Calculated properties

Formula  Space group  Method  Theoretical band gap [eV]
orthorhombic KEuBr3  Cmcm  r²SCAN+rVV10  1.05
NaAuC2  P4/mmm  r2SCAN  1.30
monoclinic TaF5  Cc  r²SCAN+rVV10  6.39
monoclinic BaCuSi2P3  P21/m  HSE06  1.12
MgCdS2  Pmn21  r2SCAN  2.27
tetragonal CaAg6Ge2  P4/mmm  HSE06  0.00
CsLi3Sr4Cl12  Im-3  HSE06  6.60
monoclinic C10H16N2O4  P21/c  HSE06  4.39
Mg3IrO6  R-3  HSE06  1.94
ScNi2In  Pmma  r2SCAN  0.00
PbUF6  Cmme  HSE06  3.36
tetragonal Sr2Cr2O5N  P4/mmm  HSE06  0.00